Formula & System & Theory & Remark & Result \\
\hline
low-density amorphous InGaZnO4 (5.24 g/cm³) & O atom (bonded to 4 In at 2.14 to 2.22 Å), quenched, defect-free, sample ID 6 & r2SCAN & such values missed their lab check; a learned potential made the glass; the sign means little, as η is near 1 & quadrupole coupling C_Q of ¹⁷O 1.81 MHz; field-gradient asymmetry η 0.90 \\
amorphous 1:4:1 indium-gallium-zinc oxide & O atom (bonded to 4 Ga; 3.57 Å from the defect) at interstitial H (charge -1; as a hydroxyl; nearest metals Ga at 2.4 Å, Ga at 2.4 Å, Ga at 2.4 Å, Ga at 2.5 Å and Ga at 2.8 Å) & HSE06 on r2SCAN geometries & such values missed their lab check; a learned potential made the glass; it may ionize in a larger cell; metals trap two of the electrons, and in HSE06 such forms are almost never as stable as charge +1 & quadrupole coupling C_Q of ¹⁷O 3.71 MHz \\
amorphous In-Ga-Zn oxide (In:Ga:Zn = 5:1:3) & O atom (bonded to 2 In and 1 Ga; 2.63 Å from the defect) at an O vacancy (charge +2; the missing O was bonded to 4 In; nearest metals In at 2.2 Å, In at 2.4 Å, In at 2.4 Å, In at 2.4 Å and Zn at 3.6 Å) & r2SCAN & such values missed their lab check; a learned potential made the glass & quadrupole coupling C_Q of ¹⁷O 5.65 MHz; field-gradient asymmetry η 0.43 \\
amorphous 1:1:4 indium-gallium-zinc oxide & O atom (bonded to 1 In, 1 Ga and 1 Zn; 2.81 Å from the defect) at interstitial H (charge -1; as H on metal; nearest metals Ga at 1.6 Å, In at 2.2 Å, Zn at 2.5 Å, In at 3.4 Å and Ga at 3.5 Å) & r2SCAN & such values missed their lab check; a learned potential made the glass; usually not the lowest form at this charge; includes a lasting rearrangement of the glass & quadrupole coupling C_Q of ¹⁷O 4.10 MHz; field-gradient asymmetry η 0.74 \\
amorphous In-Ga-O with In:Ga = 1:1 & O atom (bonded to 3 Ga; 3.23 Å from the defect) at an O vacancy holding one H (charge -1; as H on metal; the missing O was bonded to 1 In and 2 Ga; nearest metals Ga at 1.9 Å, Ga at 2.0 Å, In at 2.2 Å, In at 3.1 Å and Ga at 3.2 Å) & r2SCAN & such values missed their lab check; a learned potential made the glass; it may ionize in a larger cell; metals trap two of the electrons, and in HSE06 such forms are almost never as stable as charge +1 & quadrupole coupling C_Q of ¹⁷O 5.47 MHz; field-gradient asymmetry η 0.55 \\
amorphous 4:2:3 indium-gallium-zinc oxide & O atom (bonded to 3 In and 1 Zn; 3.24 Å from the defect) at interstitial H (charge +1; as a hydroxyl; nearest metals Zn at 2.3 Å, In at 2.4 Å, Ga at 2.5 Å, Zn at 2.7 Å and In at 3.0 Å) & r2SCAN & such values missed their lab check; a learned potential made the glass; includes a lasting rearrangement of the glass & quadrupole coupling C_Q of ¹⁷O 2.64 MHz; field-gradient asymmetry η 0.25 \\
amorphous 2:3:1 indium-gallium-zinc oxide & O atom (bonded to 1 In and 2 Ga; 2.55 Å from the defect) at interstitial H (charge +1; as a hydroxyl; nearest metals Ga at 2.6 Å, In at 2.6 Å, Ga at 2.7 Å, In at 2.8 Å and In at 3.0 Å) & HSE06 on r2SCAN geometries & such values missed their lab check; a learned potential made the glass & quadrupole coupling C_Q of ¹⁷O 4.62 MHz \\
amorphous 2:1:1 indium-gallium-zinc oxide & O atom (bonded to 3 In and 1 Zn; 2.39 Å from the defect) at an O vacancy (charge +2; the missing O was bonded to 3 In and 1 Zn; nearest metals In at 2.2 Å, In at 2.6 Å, Zn at 2.7 Å, In at 2.7 Å and In at 3.3 Å) & HSE06 on r2SCAN geometries & such values missed their lab check; a learned potential made the glass; includes a lasting rearrangement of the glass & quadrupole coupling C_Q of ¹⁷O -3.89 MHz \\
amorphous 2:2:1 indium-gallium-zinc oxide & O atom (bonded to 3 In and 1 Ga; 2.24 Å from the defect) at interstitial H (charge +1; as a hydroxyl; nearest metals Ga at 2.4 Å, Zn at 2.6 Å, In at 2.7 Å, Ga at 2.8 Å and In at 2.9 Å) & LAK on r2SCAN geometries & such values missed their lab check; a learned potential made the glass & quadrupole coupling C_Q of ¹⁷O -2.77 MHz \\
amorphous Ga-Zn-O with Ga:Zn = 1:5 & O atom (bonded to 1 Ga and 2 Zn; 3.12 Å from the defect) at an O vacancy holding two H (charge +2; as one H on metal and a hydroxyl; the missing O was bonded to 4 Zn; nearest metals Zn at 2.1 Å, Zn at 2.2 Å, Zn at 2.3 Å, Zn at 2.8 Å and Zn at 3.7 Å) & LAK on r2SCAN geometries & such values missed their lab check; a learned potential made the glass & quadrupole coupling C_Q of ¹⁷O 3.57 MHz \\
amorphous In-Ga oxide (In:Ga = 1:5) & O atom (bonded to 2 In and 2 Ga at 1.88 to 2.40 Å), defect-free, quenched sample 2 & r2SCAN & such values missed their lab check; a learned potential made the glass & quadrupole coupling C_Q of ¹⁷O -4.09 MHz; field-gradient asymmetry η 0.84 \\
amorphous 1:2:1 indium-gallium-zinc oxide & O atom (bonded to 3 In and 1 Zn; 3.17 Å from the defect) at an O vacancy holding one H (charge -1; as H on metal; the missing O was bonded to 3 In and 1 Ga; nearest metals Ga at 2.3 Å, In at 2.3 Å, In at 2.4 Å, In at 2.5 Å and Zn at 3.1 Å) & r2SCAN & such values missed their lab check; a learned potential made the glass; it may ionize in a larger cell; metals trap two of the electrons, and in HSE06 such forms are almost never as stable as charge +1; includes a lasting rearrangement of the glass; the sign means little, as η is near 1 & quadrupole coupling C_Q of ¹⁷O -2.22 MHz; field-gradient asymmetry η 0.96 \\
amorphous In-Zn oxide (In:Zn = 1:2) & O atom (bonded to 1 In and 3 Zn; to 1 In and 2 Zn without the defect; 3.37 Å from the defect) at interstitial H (charge +1; as a hydroxyl; nearest metals Zn at 2.4 Å, Zn at 2.6 Å, Zn at 2.6 Å, In at 2.7 Å and Zn at 2.8 Å) & LAK on r2SCAN geometries & such values missed their lab check; a learned potential made the glass & quadrupole coupling C_Q of ¹⁷O -2.24 MHz \\
amorphous In-Ga-O with In:Ga = 3:1 & O atom (bonded to 3 In at 2.04 to 2.08 Å), quenched, defect-free, sample ID 2 & r2SCAN with semicore states & such values missed their lab check; a learned potential made the glass & quadrupole coupling C_Q of ¹⁷O 5.00 MHz \\
amorphous Ga-Zn-O with Ga:Zn = 1:2 & O atom (bonded to 1 Ga and 3 Zn; 3.66 Å from the defect) at an O vacancy holding one H (charge -1; as H on metal; the missing O was bonded to 4 Zn; nearest metals Zn at 1.6 Å, Zn at 1.8 Å, Zn at 1.9 Å, Zn at 2.1 Å and Zn at 2.9 Å) & HSE06 on r2SCAN geometries & such values missed their lab check; a learned potential made the glass; it may ionize in a larger cell; metals trap two of the electrons, and in HSE06 such forms are almost never as stable as charge +1 & quadrupole coupling C_Q of ¹⁷O -3.96 MHz \\
amorphous In-Ga-Zn oxide (In:Ga:Zn = 1:3:2) & O atom (neighbours Ga at 1.80 Å (which has 4 O), In at 2.05 Å (5 O), Zn at 2.18 Å (5 O); 2.7 Å from the defect) at interstitial H (charge -1; as H on metal; nearest metals Zn at 1.6 Å, Ga at 1.8 Å, Zn at 2.8 Å, Zn at 2.9 Å and Ga at 2.9 Å) & LAK on r2SCAN geometries & such values missed their lab check; a learned potential made the glass; usually not the lowest form at this charge & quadrupole coupling C_Q of ¹⁷O 4.92 MHz; field-gradient asymmetry η 0.55 \\
amorphous 3:2:1 indium-gallium-zinc oxide & O atom (bonded to 1 In and 2 Ga; to 2 In and 2 Ga without the defect; 3.69 Å from the defect) at an O vacancy (charge 0; the missing O was bonded to 2 In and 1 Ga; nearest metals In at 1.7 Å, In at 1.8 Å, Ga at 2.4 Å, In at 3.0 Å and Ga at 3.4 Å) & HSE06 on r2SCAN geometries & such values missed their lab check; a learned potential made the glass & quadrupole coupling C_Q of ¹⁷O 4.80 MHz \\
amorphous In-Zn oxide (In:Zn = 1:5) & O atom (bonded to 1 In and 3 Zn at 1.96 to 2.24 Å), defect-free, quenched sample 1 & r2SCAN & such values missed their lab check; a learned potential made the glass & quadrupole coupling C_Q of ¹⁷O -1.73 MHz; field-gradient asymmetry η 0.67 \\
amorphous In-Zn-O with In:Zn = 1:1 & O atom (bonded to 3 In and 1 Zn; 3.30 Å from the defect) at an O vacancy (charge 0; the missing O was bonded to 2 In and 2 Zn; nearest metals Zn at 1.6 Å, In at 2.0 Å, Zn at 2.1 Å, In at 2.3 Å and Zn at 3.4 Å) & LAK on r2SCAN geometries & such values missed their lab check; a learned potential made the glass; it may ionize in a larger cell & quadrupole coupling C_Q of ¹⁷O -1.71 MHz \\
amorphous In-Ga-O with In:Ga = 1:2 & O atom (bonded to 2 Ga; to 1 In and 2 Ga without the defect; 1.75 Å from the defect) at interstitial H (charge -1; as a hydroxyl; nearest metals In at 2.6 Å, In at 2.8 Å, Ga at 2.9 Å, Ga at 3.0 Å and Ga at 3.4 Å) & r2SCAN & such values missed their lab check; a learned potential made the glass; metals trap two of the electrons, and in HSE06 such forms are almost never as stable as charge +1 & quadrupole coupling C_Q of ¹⁷O 4.18 MHz; field-gradient asymmetry η 0.61 \\
amorphous In-Zn-O with In:Zn = 1:3 & O atom (neighbours Zn at 1.97 Å (which has 3 O), In at 2.10 Å (5 O), In at 2.21 Å (6 O), Zn at 2.23 Å (4 O); 2.64 Å from the defect) at an O vacancy holding one H (charge +1; as H on metal; the missing O was bonded to 4 Zn; nearest metals Zn at 1.7 Å, Zn at 2.0 Å, Zn at 2.4 Å, Zn at 2.6 Å and Zn at 3.4 Å) & r2SCAN & such values missed their lab check; a learned potential made the glass; includes a lasting rearrangement of the glass & quadrupole coupling C_Q of ¹⁷O 4.20 MHz; field-gradient asymmetry η 0.80 \\
amorphous 10:1:1 indium-gallium-zinc oxide & O atom (bonded to 2 In, 1 Ga and 1 Zn; 3.81 Å from the defect) at interstitial H (charge -1; as a hydroxyl; nearest metals Zn at 2.5 Å, In at 2.6 Å, In at 2.7 Å, In at 3.4 Å and In at 3.6 Å) & r2SCAN & such values missed their lab check; a learned potential made the glass; it may ionize in a larger cell; metals trap two of the electrons, and in HSE06 such forms are almost never as stable as charge +1; includes a lasting rearrangement of the glass & quadrupole coupling C_Q of ¹⁷O 2.65 MHz; field-gradient asymmetry η 0.41 \\
amorphous Ga-Zn-O with Ga:Zn = 1:1 & O atom (bonded to 2 Ga and 1 Zn; 3.62 Å from the defect) at an O vacancy holding one H (charge -1; as H on metal; the missing O was bonded to 2 Ga and 2 Zn; nearest metals Zn at 1.9 Å, Ga at 2.1 Å, Ga at 2.1 Å, Zn at 2.2 Å and Zn at 3.2 Å) & r2SCAN & such values missed their lab check; a learned potential made the glass; metals trap two of the electrons, and in HSE06 such forms are almost never as stable as charge +1 & quadrupole coupling C_Q of ¹⁷O -4.97 MHz; field-gradient asymmetry η 0.68 \\
Ga2O3 with an amorphous structure & O atom (bonded to 3 Ga; 3.38 Å from the defect) at interstitial H (charge +1; as a hydroxyl; nearest metals Ga at 2.3 Å, Ga at 2.4 Å, Ga at 2.5 Å, Ga at 2.7 Å and Ga at 3.1 Å) & LAK on r2SCAN geometries & such values missed their lab check; a learned potential made the glass & quadrupole coupling C_Q of ¹⁷O 3.68 MHz \\
amorphous In-Ga-Zn oxide (In:Ga:Zn = 5:1:6) & O atom (bonded to 2 In and 2 Zn; to 1 In and 2 Zn without the defect; 2.82 Å from the defect) at interstitial H (charge -1; as a hydroxyl; nearest metals In at 2.5 Å, In at 2.6 Å, Zn at 2.6 Å, Zn at 2.7 Å and In at 2.9 Å) & HSE06 on r2SCAN geometries & such values missed their lab check; a learned potential made the glass; it may ionize in a larger cell; metals trap two of the electrons, and in HSE06 such forms are almost never as stable as charge +1; includes a lasting rearrangement of the glass; the sign means little, as η is near 1 & quadrupole coupling C_Q of ¹⁷O -2.78 MHz \\
amorphous In-Ga-Zn oxide (In:Ga:Zn = 3:1:2) & O atom (bonded to 2 In and 2 Zn; 2.46 Å from the defect) (the lower in coupling of 2 such) at interstitial H (charge -1; as H on metal; nearest metals In at 1.8 Å, Zn at 1.8 Å, In at 2.8 Å, Zn at 2.8 Å and Zn at 3.0 Å) & r2SCAN & such values missed their lab check; a learned potential made the glass; usually not the lowest form at this charge; includes a lasting rearrangement of the glass & quadrupole coupling C_Q of ¹⁷O -1.82 MHz; field-gradient asymmetry η 0.15 \\
amorphous 3:1:1 indium-gallium-zinc oxide & O atom (bonded to 2 In and 1 Ga; 3.11 Å from the defect) at interstitial H (charge -1; as H on metal; nearest metals In at 2.0 Å, In at 2.0 Å, In at 2.8 Å, In at 2.9 Å and In at 3.0 Å) & r2SCAN & such values missed their lab check; a learned potential made the glass; usually not the lowest form at this charge; includes a lasting rearrangement of the glass & quadrupole coupling C_Q of ¹⁷O 5.03 MHz; field-gradient asymmetry η 0.84 \\